First-principles data

## amorphous SiO₂ functionalized with 4.1 Si-CH₃ groups per square nanometer, reaction MoOCl4 → MoOCl3* + Cl* (opening one of the surface's Si-O bonds), surface cell area 1.45 nm²
r2SCAN+rVV10 results
remark: one patch of a glass that a learned potential made; the slab may have a lower form
atoms-in-molecules (AIM) charge of the reacting Si atom at the transition state: 3.28 e
atoms-in-molecules (AIM) charge of the reacting O atom at the transition state: -1.35 e
atoms-in-molecules (AIM) charge of the reacting Mo atom at the transition state: 2.53 e
atoms-in-molecules (AIM) charge of the reacting Cl atom at the transition state: -0.74 e